{"compound": "PdPtMnFe₉", "space_group": "No. 6", "method": "PET-OMat-S (machine-learned potential)", "isotropic shear modulus μ (Hill approximation) [GPa]": 55.44, "Young's modulus (Voigt–Reuss–Hill average) [GPa]": 148.0, "Poisson's ratio (Voigt–Reuss–Hill average)": 0.335, "longitudinal sound velocity v_l (polycrystalline) [km s⁻¹]": 4.831, "transverse sound velocity v_t of the polycrystalline aggregate [km s⁻¹]": 2.406, "θ_D^el [K]": 347.1}
{"compound": "Pb4MgSnTe6", "space_group": "P-3m1", "method": "MACE-MPA-0 (machine-learned potential)", "isotropic shear modulus μ (Hill approximation) [GPa]": 20.50, "Young's modulus (Voigt–Reuss–Hill average) [GPa]": 52.36, "elastic stiffness c11 [GPa]": 62.50, "elastic stiffness c12 [GPa]": 23.25, "elastic stiffness c13 [GPa]": 29.85, "elastic stiffness c33 [GPa]": 61.59}
{"compound": "MoHfN₂", "space_group": "No. 174", "method": "PET-OMat-S (machine-learned potential)", "isotropic shear modulus μ (Hill approximation) [GPa]": 134.3, "Young's modulus (Voigt–Reuss–Hill average) [GPa]": 346.4, "elastic stiffness c11 [GPa]": 430.4, "elastic stiffness c12 [GPa]": 221.5, "elastic stiffness c13 [GPa]": 154.7, "elastic stiffness c33 [GPa]": 543.3}
{"compound": "Cu2NiSn", "space_group": "Pmmn", "method": "SevenNet-0 (machine-learned potential)", "isotropic shear modulus μ (Hill approximation) [GPa]": 23.74, "Young's modulus (Voigt–Reuss–Hill average) [GPa]": 67.19}
{"compound": "CaSnTi2O6", "space_group": "Pmm2", "method": "MACE-MPA-0 (machine-learned potential)", "isotropic shear modulus μ (Hill approximation) [GPa]": 44.46, "Young's modulus (Voigt–Reuss–Hill average) [GPa]": 111.1, "Poisson's ratio (Voigt–Reuss–Hill average)": 0.250, "longitudinal sound velocity v_l (polycrystalline) [km s⁻¹]": 5.655, "transverse sound velocity v_t of the polycrystalline aggregate [km s⁻¹]": 3.265, "θ_D^el [K]": 448.2}
{"compound": "CdB₂HfO₆", "space_group": "No. 148", "method": "MACE-MPA-0 (machine-learned potential)", "isotropic shear modulus μ (Hill approximation) [GPa]": 56.51, "Young's modulus (Voigt–Reuss–Hill average) [GPa]": 147.3, "elastic stiffness c11 [GPa]": 259.7, "elastic stiffness c12 [GPa]": 99.72, "elastic stiffness c13 [GPa]": 78.13, "elastic stiffness c33 [GPa]": 146.9}
{"compound": "AlBiLaScO₆", "space_group": "No. 146", "method": "CHGNet 0.3.0 (machine-learned potential)", "isotropic shear modulus μ (Hill approximation) [GPa]": 56.65, "Young's modulus (Voigt–Reuss–Hill average) [GPa]": 149.2, "elastic stiffness c11 [GPa]": 220.6, "elastic stiffness c12 [GPa]": 114.4, "elastic stiffness c13 [GPa]": 86.62, "elastic stiffness c33 [GPa]": 210.2}
{"compound": "BaSrGe2O6", "space_group": "P4/mmm", "method": "rigid-ion Morse (force field)", "isotropic shear modulus μ (Hill approximation) [GPa]": 100.9, "Young's modulus (Voigt–Reuss–Hill average) [GPa]": 258.0, "elastic stiffness c11 [GPa]": 264.9, "elastic stiffness c12 [GPa]": 162.4, "elastic stiffness c13 [GPa]": 157.9, "elastic stiffness c33 [GPa]": 258.5}